Task: estimate the DFT-PBEsol result for RuAl (space group Pm-3m) (in shear on (001) along [100], other stresses relaxed) (remark: not checked against measurements; in r2SCAN an instability sets in before the peak).
Answer: engineering shear strain at peak shear stress 28.9 %

Q: What does RPBE give for GaAs (space group F-43m) (in shear on (110) along [001], other stresses relaxed) (remark: not checked against measurements)?
A: The engineering shear strain at peak shear stress is 28 %.

Task: estimate the DFT-PBEsol result for LiTaO3 (space group R3c) (LiNbO3-type structure, in shear on (01-12) along [01-1-1], other stresses relaxed) (remark: not checked against measurements; the crystal gives way abruptly).
Answer: engineering shear strain at peak shear stress 14.9 %

Task: estimate the RPBE result for carborundum (space group P6_3mc, no. 186) (4H phase, sheared along [11-2-3] on (11-22), remaining stresses zero) (remark: not checked against measurements).
Answer: engineering shear strain at peak shear stress 31.5 %

Task: estimate the DFT-r2SCAN result for LiNbO3 (space group R3c) (LiNbO3-type structure, in shear on (11-20) along [1-100], other stresses relaxed) (remark: not checked against measurements).
Answer: engineering shear strain at peak shear stress 17.5 %

Q: What does RPBE give for MgO (space group Fm-3m) (in shear on (001) along [100], other stresses relaxed) (remark: not checked against measurements)?
A: The engineering shear strain at peak shear stress is 21 %.

Task: estimate the DFT-PBEsol result for tungsten silicide (space group I4/mmm, no. 139) (C11b structure, (010)[100] shear, all other stress components relaxed) (remark: not checked against measurements; in r2SCAN an instability sets in before the peak).
Answer: engineering shear strain at peak shear stress 28 %

Q: What does DFT-PBEsol give for gallium mononitride (space group P6_3mc, no. 186) (wurtzite, (11-20)[0001] shear, all other stress components relaxed) (remark: not checked against measurements; in r2SCAN an instability sets in before the peak)?
A: The engineering shear strain at peak shear stress is 35 %.

Task: estimate the DFT-r2SCAN result for nickel monoaluminide (space group Pm-3m, no. 221) (sheared along [1-11] on (110), cell otherwise free to relax) (remark: not checked against measurements).
Answer: engineering shear strain at peak shear stress 33.9 %

Q: What does RPBE give for elemental tantalum (space group Im-3m, no. 229) (sheared along [11-1] on (123), cell otherwise free to relax) (remark: not checked against measurements; the structure may change to another form before the highest stress; the functionals may not fail in the same way)?
A: The engineering shear strain at peak shear stress is 23.4 %.

Q: What does RPBE give for copper (space group Fm-3m, no. 225) (sheared along [100] on (001), cell otherwise free to relax) (remark: not checked against measurements)?
A: The engineering shear strain at peak shear stress is 11.3 %.

Task: estimate the RPBE result for titanium disilicide (space group Fddd, no. 70) (C54 phase, b < a < c, (011)[01-1] shear, all other stress components relaxed) (remark: not checked against measurements; in r2SCAN an instability sets in before the peak).
Answer: engineering shear strain at peak shear stress 24.5 %